Simulation summary

- GaZnInO4 [R3m]: PBEsol mass per unit volume 6.381 g/cm^3, average nearest-neighbour interatomic distance 1.983 Å, length of lattice vector a 3.315 Å, cell length c 25.75 Å, average distance from the Zn site to its 4 nearest neighbors 1.987 Å; vs measured: GaZnInO4 (amorphous): density = 5.9 g/cm³ (film, X-ray reflectivity)
- monteponite (cadmium(II) oxide): PBE mass per unit volume 7.796 g/cm^3, average nearest-neighbour interatomic distance 2.391 Å, length of lattice vector a 4.783 Å, average distance from the Cd site to its 6 nearest neighbors 2.391 Å; vs measured: density = 8.15 g/cm³ (rock-salt), a = 4.7 Å